Calculated properties

formula & system & functional & remark & result \\
\hline
non-crystalline In–Ga–Zn oxide with [In]:[Ga]:[Zn] = 1:3:6 & O atom (bonded to 2 In and 2 Zn; 3.49 Å from the defect) at an O vacancy with one H 2.9 Å away (charge -1; as H on metal; the missing O was bonded to 1 Ga and 3 Zn; the metals nearest to the vacant site are Zn at 1.7 Å, Ga at 1.7 Å, Zn at 1.7 Å, Zn at 2.6 Å and Zn at 2.9 Å) & r²SCAN & not checked against measurements; a learned potential made the glass; metals trap two of the electrons, and in HSE06 such forms are almost never as stable as charge +1; without the cell's charged background, about 0.2 eV higher per unit of positive charge; with the core hole its sign may differ & initial-state ΔBE(O 1s) vs. the O mean in the defect-free film 0.08 eV; initial-state chemical shift of the O 1s XPS binding energy from the same atom's defect-free value -0.10 eV \\
substitutional aluminum on the silicon site in the vicinity of the polar-face 4H-SiC/SiO2 interface & Si-face 4H-SiC (0001) with SiO2, interface 1, site 0.6 Å inside the 4H-SiC bonded to 3 C atoms and 1 O atoms & r²SCAN & one site in one model; shallow levels aren't counted & stable charge state in the p-type limit (EF at the top of the 4H-SiC valence band) 0.00 e; q at EF = E_CBM (4H-SiC) -1 e \\
CF2O* → CFO* + F* on Rh(100) & - & rev-vdW-DF2 & this method missed its lab check & activation energy from the adsorbed reactant 0.12 eV; transition-state energy relative to the gas-phase reactant -0.63 eV \\
the reaction Ir(C2H4)2(Cp)* + H* → Ir(C2H4)2* + CpH* on Ir(211) & - & harmonic transition-state theory on RPBE//rev-vdW-DF2 & an adsorbate's ring lies on the surface, and has nearly left its metal; a lower path, on which other bonds change too, may exist; the path's real top is probably higher; only an estimate, as no saddle converged & log10(kf/s⁻¹) at 200 °C, per site at unit coverages -4.3; log10(kf/s⁻¹) at 300 °C, per site at unit coverages -1.2; log10(kf/s⁻¹) at 400 °C, per site at unit coverages 0.9 \\